Computed values

[PBE] ordered In0.5Al0.5N (#156), +0.5% isotropic strain within the (0001) plane: average volume per atom = 13 Å³ per atom
[PBEsol] CuAsO2 (#99): N(E) within ~0.2 eV of E_F = 0.273 states/eV per atom, avg. Fermi velocity v_F = 5.862 10⁵ m/s
[r2SCAN] In2Ga3P2As3 (#44), -3% [001] uniaxial strain: calculated lowest direct bandgap = 0.871 eV
[PET-OMat-S (machine-learned potential)] Ta2TiVC4 (Pmmm) (remark: without LO-TO splitting): highest Γ-point phonon frequency = 732 cm⁻¹
[PBE] FeB-type TiSi, -2.4% isotropic strain within the (100) plane: distance from Si to its farthest first-shell neighbor = 2.780 Å, out-of-plane strain normal to (100) = 2.271 %
[PBEsol] FePt3Ni2 (#10), +1.6% biaxial strain in (001), no Poisson relaxation: N(E) within ~0.4 eV of E_F = 1.244 states/eV per atom, spin polarization near the Fermi level = -35.63 %, largest atomic spin magnetic moment = 2.974 μB, E_strained − E_unstrained = 10.97 meV atom⁻¹, average in-plane stress (tensile positive) = 8.331 GPa
[TPSS] WTi2SnS8 (#12): N(E) within ~0.4 eV of E_F = 0.377 states/eV per atom
[PBEsol] Sr2ZrNbO6 (#123): N(E) within ~0.2 eV of E_F = 0.199 states/eV per atom
[PET-OMat-S (machine-learned potential)] CdBeSeTe (#156): E_f = -0.4 eV per atom
[r2SCAN+rVV10] Ta2Ru3Co3 (Pmmm) (remark: doubtful: it includes the strain energy of another functional's geometry): E_f = -0.1 eV per atom
[PBEsol] ordered Sn0.5Ge0.25Si0.25 (#115), -0.5% isotropic strain within the (001) plane (remark: without LO-TO splitting): highest Γ-point phonon frequency = 326 cm⁻¹
[PBE] epsilon-Cu3Sn (#59): N(E) within ~0.2 eV of E_F = 0.272 states/eV per atom